Crystal, Case, Functional, Result
(101)-oriented α-cristobalite SiO2 with 4.9 single surface silanol groups per square nanometer, "etch step (*O)3Si(CH3) + HF(g) + H2O(g) → (*O)2SiF(CH3) + *OH + H2O(g) (HF breaking the Si-O back bond, with H2O as the proton's relay), simulation cell of 1.63 nm²", r²SCAN+rVV10, new Si-F bond length in the product 1.61 Å; new O-H bond length in the product 0.96 Å
(0001) surface of β-Si3N4 with 6.0 NH2 nm⁻² and 6.0 NH nm⁻², "etch step (*N)2(*NH)SiF + HF(g) → (*N)2SiF2···*NH2 (HF adding across the Si-N back bond (to *NH)), surface area of 1.50 nm² per cell", r²SCAN+rVV10, new Si–F bond length in the product 1.71 Å; new N–H bond length in the product 1.03 Å
(110)-oriented silicon in which every top surface atom carries one H atom, "etch step (*Si)(*SiH)2SiF + HF(g) + HF(g) → (*Si)(*SiH)SiF2 + *SiH2 + HF(g) (HF breaking the Si-Si chain bond, with a second HF as the proton's relay), simulation cell of 1.25 nm²", r²SCAN+rVV10, new Si-F bond length in the product 1.62 Å; new Si-H bond length in the product 1.50 Å